{"formula": "cubic SrTiO3 (Pm-3m) doped with Ce on 3.7% of the Ti sites (6.2×10²⁰ cm⁻³)", "case": "periodic array of neutral dopants, at the undoped r2SCAN lattice", "xc": "DFT-r2SCAN", "remark": "not checked against measurements; forms that distort the whole host were lower", "mean lattice strain Δa/a on cell relaxation [%]": 0.497, "solute lattice expansion coefficient (linear strain per solute number density) [Å³]": 7.99, "calculated energy gap change attributable purely to doping-induced lattice strain [eV]": -0.033}
{"formula": "cubic SrTiO3 (Pm-3m) doped with H on 1.23% of the O sites (6.2×10²⁰ cm⁻³)", "case": "periodic array of neutral dopants, at the undoped r2SCAN lattice", "xc": "DFT-r2SCAN", "remark": "not checked against measurements", "mean lattice strain Δa/a on cell relaxation [%]": 0.011, "solute lattice expansion coefficient (linear strain per solute number density) [Å³]": 0.18, "calculated energy gap change attributable purely to doping-induced lattice strain [eV]": -0.001}
{"formula": "heavily doped InGaZnO4 (R3m) in which 1.4×10²¹ tellurium atoms per cm³ replace 11.1% of the indium atoms", "case": "crystal with Ga and Zn in separate layers, periodic array of neutral dopants, at the undoped r2SCAN lattice, site symmetry m", "xc": "DFT-r2SCAN", "remark": "not checked against measurements; another form is close in energy, and other methods may prefer it", "mean lattice strain Δa/a on cell relaxation [%]": 0.404, "(c − c₀)/c₀ expected on cell optimisation [%]": 0.159, "basal-plane strain upon cell relaxation [%]": 0.527, "solute lattice expansion coefficient (linear strain per solute number density) [Å³]": 2.97, "calculated energy gap change attributable purely to doping-induced lattice strain [eV]": -0.041}
{"formula": "cubic SrTiO3 (Pm-3m) doped with Ta on 3.7% of the Ti sites (6.2×10²⁰ cm⁻³)", "case": "periodic array of neutral dopants, at the undoped r2SCAN lattice", "xc": "DFT-r2SCAN", "remark": "not checked against measurements; forms that distort the whole host were lower", "mean lattice strain Δa/a on cell relaxation [%]": 0.140, "solute lattice expansion coefficient (linear strain per solute number density) [Å³]": 2.25, "calculated energy gap change attributable purely to doping-induced lattice strain [eV]": -0.009}
{"formula": "cubic SrTiO3 (Pm-3m) with Ge on 3.7% of the Ti sites (6.2×10²⁰ cm⁻³)", "case": "periodic array of neutral dopants, at the undoped r2SCAN lattice", "xc": "DFT-r2SCAN", "remark": "not checked against measurements", "mean lattice strain Δa/a on cell relaxation [%]": -0.102, "solute lattice expansion coefficient (linear strain per solute number density) [Å³]": -1.64, "calculated energy gap change attributable purely to doping-induced lattice strain [eV]": 0.007}
{"formula": "InAlP2 (space group P-4m2) in which Cd replaces 6.25% of the In atoms (6.8×10²⁰ cm⁻³)", "case": "ordered alloy, periodic array of neutral dopants, at the undoped r2SCAN lattice", "xc": "DFT-r2SCAN", "remark": "not checked against measurements", "mean lattice strain Δa/a on cell relaxation [%]": -0.018, "(c − c₀)/c₀ expected on cell optimisation [%]": 0.357, "basal-plane strain upon cell relaxation [%]": -0.205, "solute lattice expansion coefficient (linear strain per solute number density) [Å³]": -0.26, "calculated energy gap change attributable purely to doping-induced lattice strain [eV]": -0.020}
{"formula": "Te-site-doped CdTe (F-43m) with 2.3×10²⁰ As atoms per cm³ (1.56% of that sublattice)", "case": "periodic array of neutral dopants, at the undoped r2SCAN+rVV10 lattice", "xc": "DFT-r2SCAN", "remark": "not checked against measurements", "mean lattice strain Δa/a on cell relaxation [%]": -0.125, "solute lattice expansion coefficient (linear strain per solute number density) [Å³]": -5.53, "calculated energy gap change attributable purely to doping-induced lattice strain [eV]": 0.012}
{"formula": "Ge-site-doped SiGe (F-43m) with 3.7×10²⁰ Mg atoms per cm³ (1.56% of that sublattice)", "case": "ordered alloy, periodic array of neutral dopants, at the undoped r2SCAN lattice", "xc": "DFT-r2SCAN", "remark": "not checked against measurements", "mean lattice strain Δa/a on cell relaxation [%]": 0.131, "solute lattice expansion coefficient (linear strain per solute number density) [Å³]": 3.57, "calculated energy gap change attributable purely to doping-induced lattice strain [eV]": 0.006}